Calculated properties

We ran DFT-r2SCAN on an O atom (bonded to 2 In, 1 Ga and 1 Zn; 2.99 Å from the defect) at interstitial H (charge +1; as a hydroxyl; nearest metals Ga at 2.4 Å, Ga at 2.5 Å, Zn at 2.7 Å, Ga at 3.0 Å and Ga at 3.1 Å) in InGaZnO$_4$ in the amorphous phase (remark: not checked against measurements; a learned potential made the glass; without the cell's charged background, about 0.2 eV higher per unit of positive charge; with the core hole its sign may differ) and found that its initial-state chemical shift of the O 1s binding energy from its mean in the defect-free film is 0.17 eV and its initial-state O 1s core-level binding energy shift relative to the same atom in the defect-free structure is 0.10 eV.

When an O atom (bonded to 3 Ga; 3.63 Å from the defect) at an O vacancy (charge 0; the missing O was bonded to 3 Ga; nearest metals Ga at 1.5 Å, Ga at 1.9 Å, Ga at 2.5 Å, Ga at 3.1 Å and Ga at 3.5 Å) in gallium zinc oxide (amorphous, 5 Ga per 1 Zn) is calculated with DFT-r2SCAN (remark: not checked against measurements; a learned potential made the glass; with the core hole its sign may differ), the initial-state chemical shift of the O 1s binding energy from its mean in the defect-free film is -0.59 eV and the initial-state O 1s core-level binding energy shift relative to the same atom in the defect-free structure is -0.16 eV.

When an O atom (bonded to 1 In and 3 Zn; 3.59 Å from the defect) at an O vacancy (charge +2; the missing O was bonded to 1 In and 3 Zn; nearest metals Zn at 2.4 Å, Zn at 2.4 Å, Zn at 2.4 Å, In at 2.6 Å and Zn at 3.1 Å) in amorphous 1:1:4 indium-gallium-zinc oxide is calculated with DFT-r2SCAN (remark: not checked against measurements; a learned potential made the glass; includes a lasting rearrangement of the glass; without the cell's charged background, about 0.2 eV higher per unit of positive charge; with the core hole its sign may differ), the initial-state chemical shift of the O 1s binding energy from its mean in the defect-free film is 0.44 eV and the initial-state O 1s core-level binding energy shift relative to the same atom in the defect-free structure is 0.35 eV.

We ran DFT-r2SCAN on an O atom (bonded to 3 In and 1 Ga; 2.48 Å from the defect) at interstitial H (charge -1; as H on metal; nearest metals Ga at 1.8 Å, In at 1.8 Å, Zn at 2.9 Å, In at 3.0 Å and In at 3.3 Å) in amorphous 3:1:2 indium-gallium-zinc oxide (remark: not checked against measurements; a learned potential made the glass; usually not the lowest form at this charge; without the cell's charged background, about 0.2 eV higher per unit of positive charge; with the core hole its sign may differ) and found that its initial-state chemical shift of the O 1s binding energy from its mean in the defect-free film is 0.05 eV and its initial-state O 1s core-level binding energy shift relative to the same atom in the defect-free structure is -0.20 eV.

We ran DFT-r2SCAN on an O atom (bonded to 1 Ga and 2 Zn; 3.14 Å from the defect) at interstitial H (charge +1; as a hydroxyl; nearest metals Zn at 2.5 Å, Zn at 2.6 Å, Zn at 2.6 Å, Zn at 2.9 Å and Zn at 3.0 Å) in amorphous 1:1:2 indium-gallium-zinc oxide (remark: not checked against measurements; a learned potential made the glass; includes a lasting rearrangement of the glass; without the cell's charged background, about 0.2 eV higher per unit of positive charge; with the core hole its sign may differ) and found that its initial-state chemical shift of the O 1s binding energy from its mean in the defect-free film is -0.48 eV and its initial-state O 1s core-level binding energy shift relative to the same atom in the defect-free structure is 0.02 eV.

We ran DFT-r2SCAN on an O atom (bonded to 1 In, 1 Ga and 1 Zn; 2.72 Å from the defect) at an O vacancy holding two H (charge 0; as two H on metals; the missing O was bonded to 2 In, 1 Ga and 1 Zn; nearest metals In at 1.6 Å, Ga at 1.8 Å, Zn at 2.7 Å, In at 3.3 Å and Ga at 3.8 Å) in amorphous 1:3:2 indium-gallium-zinc oxide (remark: not checked against measurements; a learned potential made the glass; the structure isn't a minimum in HSE06; includes a lasting rearrangement of the glass; with the core hole its sign may differ) and found that its initial-state chemical shift of the O 1s binding energy from its mean in the defect-free film is -0.06 eV and its initial-state O 1s core-level binding energy shift relative to the same atom in the defect-free structure is 0.05 eV.

When an O atom (bonded to 4 Zn; 2.84 Å from the defect) at an O vacancy holding one H (charge +1; as H on metal; the missing O was bonded to 1 In and 3 Zn; nearest metals Zn at 1.9 Å, Zn at 2.0 Å, Zn at 2.1 Å, Zn at 2.7 Å and In at 3.0 Å) in indium zinc oxide (amorphous, 1 In per 1 Zn) is calculated with DFT-r2SCAN (remark: not checked against measurements; a learned potential made the glass; includes a lasting rearrangement of the glass; without the cell's charged background, about 0.2 eV higher per unit of positive charge; with the core hole its sign may differ), the initial-state chemical shift of the O 1s binding energy from its mean in the defect-free film is 0.14 eV and the initial-state O 1s core-level binding energy shift relative to the same atom in the defect-free structure is 0.13 eV.

We ran DFT-r2SCAN on an O atom (bonded to 1 In, 1 Ga and 1 Zn; 3.57 Å from the defect) at interstitial H (charge -1; as a hydroxyl; nearest metals Ga at 2.3 Å, Zn at 2.5 Å, Zn at 2.5 Å, Zn at 2.5 Å and Ga at 2.6 Å) in amorphous 4:2:3 indium-gallium-zinc oxide (remark: not checked against measurements; a learned potential made the glass; it may ionize in a larger cell; metals trap two of the electrons, and in HSE06 such forms are almost never as stable as charge +1; without the cell's charged background, about 0.2 eV higher per unit of positive charge; with the core hole its sign may differ) and found that its initial-state chemical shift of the O 1s binding energy from its mean in the defect-free film is -0.56 eV and its initial-state O 1s core-level binding energy shift relative to the same atom in the defect-free structure is -0.09 eV.

When an O atom (bonded to 1 In and 2 Ga; to 1 In and 1 Ga without the defect; 2.62 Å from the defect) at interstitial H (charge -1; as H on metal; nearest metals Ga at 1.6 Å, Ga at 2.5 Å, In at 2.7 Å, Ga at 2.9 Å and Ga at 3.4 Å) in amorphous In-Ga-Zn oxide (In:Ga:Zn = 1:4:1) is calculated with DFT-r2SCAN (remark: not checked against measurements; a learned potential made the glass; usually not the lowest form at this charge; without the cell's charged background, about 0.2 eV higher per unit of positive charge; with the core hole its sign may differ), the initial-state chemical shift of the O 1s binding energy from its mean in the defect-free film is -0.61 eV and the initial-state O 1s core-level binding energy shift relative to the same atom in the defect-free structure is 0.14 eV.

We ran DFT-r2SCAN on an O atom (bonded to 1 In and 2 Ga; 2.76 Å from the defect) at an O vacancy holding one H (charge +1; as H on metal; the missing O was bonded to 1 In, 2 Ga and 1 Zn; nearest metals Zn at 1.9 Å, In at 2.0 Å, Ga at 2.4 Å, Ga at 2.9 Å and Ga at 3.2 Å) in amorphous 1:2:1 indium-gallium-zinc oxide (remark: not checked against measurements; a learned potential made the glass; includes a lasting rearrangement of the glass; without the cell's charged background, about 0.2 eV higher per unit of positive charge; with the core hole its sign may differ) and found that its initial-state chemical shift of the O 1s binding energy from its mean in the defect-free film is 0.05 eV and its initial-state O 1s core-level binding energy shift relative to the same atom in the defect-free structure is 0.18 eV.

When an O atom (bonded to 2 In and 2 Zn; to 2 In and 1 Zn without the defect; 2.57 Å from the defect) at interstitial H (charge -1; as H on metal; nearest metals In at 1.9 Å, Zn at 1.9 Å, Zn at 3.0 Å, In at 3.1 Å and In at 3.3 Å) in amorphous 5:1:6 indium-gallium-zinc oxide is calculated with DFT-r2SCAN (remark: not checked against measurements; a learned potential made the glass; usually not the lowest form at this charge; without the cell's charged background, about 0.2 eV higher per unit of positive charge; with the core hole its sign may differ), the initial-state chemical shift of the O 1s binding energy from its mean in the defect-free film is -0.68 eV and the initial-state O 1s core-level binding energy shift relative to the same atom in the defect-free structure is 0.02 eV.

We ran DFT-r2SCAN on an O atom (bonded to 3 In and 1 Zn; 3.85 Å from the defect) at interstitial H (charge -1; as a hydroxyl; nearest metals In at 2.6 Å, In at 2.6 Å, In at 3.2 Å, Ga at 3.3 Å and Zn at 3.7 Å) in amorphous 3:1:1 indium-gallium-zinc oxide (remark: not checked against measurements; a learned potential made the glass; metals trap two of the electrons, and in HSE06 such forms are almost never as stable as charge +1; without the cell's charged background, about 0.2 eV higher per unit of positive charge; with the core hole its sign may differ) and found that its initial-state chemical shift of the O 1s binding energy from its mean in the defect-free film is 0.18 eV and its initial-state O 1s core-level binding energy shift relative to the same atom in the defect-free structure is -0.05 eV.

We ran DFT-r2SCAN on an O atom (bonded to 1 In, 1 Ga and 1 Zn; 2.48 Å from the defect) at interstitial H (charge -1; as H on metal; nearest metals In at 1.9 Å, In at 2.1 Å, Ga at 2.2 Å, Zn at 3.0 Å and Zn at 3.1 Å) in amorphous 5:1:3 indium-gallium-zinc oxide (remark: not checked against measurements; a learned potential made the glass; usually not the lowest form at this charge; without the cell's charged background, about 0.2 eV higher per unit of positive charge; with the core hole its sign may differ) and found that its initial-state chemical shift of the O 1s binding energy from its mean in the defect-free film is -0.35 eV and its initial-state O 1s core-level binding energy shift relative to the same atom in the defect-free structure is -0.32 eV.

We ran DFT-r2SCAN on an O atom (bonded to 2 In and 2 Zn; 3.76 Å from the defect) at an O vacancy holding one H (charge -1; as H on metal; the missing O was bonded to 1 In, 1 Ga and 2 Zn; nearest metals Ga at 1.5 Å, In at 1.9 Å, Zn at 2.2 Å, In at 3.0 Å and In at 3.6 Å) in amorphous 2:1:2 indium-gallium-zinc oxide (remark: not checked against measurements; a learned potential made the glass; metals trap two of the electrons, and in HSE06 such forms are almost never as stable as charge +1; without the cell's charged background, about 0.2 eV higher per unit of positive charge; with the core hole its sign may differ) and found that its initial-state chemical shift of the O 1s binding energy from its mean in the defect-free film is 0.01 eV and its initial-state O 1s core-level binding energy shift relative to the same atom in the defect-free structure is -0.11 eV.

We ran DFT-r2SCAN on an O atom (bonded to 1 In and 2 Ga; 2.85 Å from the defect) at interstitial H (charge -1; as H on metal; nearest metals Ga at 1.8 Å, In at 2.0 Å, Ga at 2.8 Å, Ga at 3.0 Å and Ga at 3.2 Å) in amorphous 2:3:1 indium-gallium-zinc oxide (remark: not checked against measurements; a learned potential made the glass; usually not the lowest form at this charge; without the cell's charged background, about 0.2 eV higher per unit of positive charge; with the core hole its sign may differ) and found that its initial-state chemical shift of the O 1s binding energy from its mean in the defect-free film is -0.45 eV and its initial-state O 1s core-level binding energy shift relative to the same atom in the defect-free structure is 0.03 eV.